Computed values

With HSE06, we obtain for Ir2 Ni1 W1 in P4/mmm an average volume per atom of 14 Å³ per atom.
With HSE06, we obtain for ordered In<sub>0.6</sub>Al<sub>0.4</sub>As<sub>0.2</sub>Sb<sub>0.8</sub> in R3m (at 0.5 GPa) a calculated minimum direct band gap of 0.335 eV.
With HSE06, we obtain for Ba2 O6 Y1 Zr1 in C2/m ((001) biaxial strain, ε<sub>∥</sub> = +2.4%, ε<sub>⊥</sub> = 0) a calculated band gap of 0.0 eV.
With MACE-MPA-0+D3(BJ) (machine-learned potential), we obtain for MgCd5Te6 in R3 an average volume per atom of 35 Å³ per atom.
Calculations on Hf2ZrS4Se2 in Cm with DD-r2SCANH+SOC yield a calculated band gap of 1.6 eV.
With r2SCAN, we obtain for Au2 Bi1 In1 in Pmmn an average volume per atom of 24 Å³ per atom.
With MACE-MPA-0 (machine-learned potential), we obtain for Ba2SnPbO6 in C2/m (+2% uniaxial strain along [100]) (remark: without LO-TO splitting) a highest phonon wavenumber at q = 0 (without LO–TO splitting) of 626 cm⁻¹.
With HSE06, we obtain for Br5 Cs2 I1 Th1 in I4mm (ε_[100] = -0.8%, uniaxial) a calculated minimum direct band gap of 4.858 eV, a strain energy E<sub>s</sub> of 0.101 meV/atom and a uniaxial stress σ (positive in tension) of -0.097 GPa.